Computed values

gas-phase dissociation CrMe → Cr + CH3
functional: PBE0-D3(BJ)//ωB97X-D3(BJ)
remark: not checked against measurements
BDE(0 K): 1.87 eV

ReI4 → ReI3 + I (gas phase)
functional: r²SCAN-D4//ωB97X-D3(BJ)
remark: not checked against measurements
BDE(0 K): 2.34 eV

HfFCl → HfCl + F (gas phase)
functional: CCSD(T)//ωB97X-D3(BJ)
remark: not checked against measurements; spin-contaminated
BDE(0 K): 6.80 eV

gas-phase dissociation Zr(MeCp)2Me(OMe) → Zr(MeCp)2Me + OCH3
functional: r²SCAN-D4//ωB97X-D3(BJ)
remark: not checked against measurements
BDE(0 K): 4.18 eV

RuH(PF3)3 → Ru(PF3)3 + H (gas phase)
functional: B2GP-PLYP-D3(BJ)//ωB97X-D3(BJ)
remark: not checked against measurements; a ground state's spin is unsure
BDE(0 K): 2.59 eV

gas-phase dissociation nPr → C2H5 + CH2, parent molecule: propyl radical
functional: PBE0-D3(BJ)//ωB97X-D3(BJ)
remark: not checked against measurements
BDE(0 K): 4.14 eV

gas-phase dissociation InMe2(OSiMe3) → InMe2 + OSiMe3
functional: B2GP-PLYP-D3(BJ)//ωB97X-D3(BJ)
remark: not checked against measurements
BDE(0 K): 4.31 eV

OsO3 → OsO2 + O (gas phase)
functional: B2GP-PLYP-D3(BJ)//ωB97X-D3(BJ)
remark: not checked against measurements
BDE(0 K): 6.40 eV